First-principles data

Q: What does DFT (r2SCAN) give for Cu diffusion in bulk hcp Ru (remark: this method missed its lab check)?
A: The substitutional copper energy relative to the most stable copper state there is 0.00 eV and the substitutional copper–ruthenium vacancy pair energy relative to the most stable copper state there is 2.62 eV.

Q: What does RPBE give for Cu transport along the Σ7 symmetric tilt grain boundary of fcc Au (boundary plane (321), tilt axis [$\bar{1}$11]) (remark: the same calculation in r2SCAN missed its lab check)?
A: The substitutional copper energy relative to the most stable copper state there is 0.00 eV, the substitutional copper–gold vacancy pair energy relative to the most stable copper state there is 0.24 eV and the ΔE$_{int}$ for Cu (interstitial or interstitialcy, relative to the most stable Cu state there) is 0.08 eV.